Simulation summary

We ran ωB97X-D3(BJ) on gaseous Hf(SiCl3)(NMe2)3⁻ (doublet, anion of: tris(dimethylamido)(trichlorosilyl)hafnium) and found that its Hirshfeld charge of the hafnium atom is 0.51 e, its Hirshfeld charge on the trichlorosilyl ligand is -0.68 e, its min. Hirshfeld charge, single NMe2 ligand is -0.32 e, its most positive Hirshfeld (stockholder) charge on a coordinated N(CH₃)₂ group is -0.23 e, its spin population (Hirshfeld) of the hafnium atom is 0.53 and its Hirshfeld spin population on the trichlorosilyl ligand is 0.34.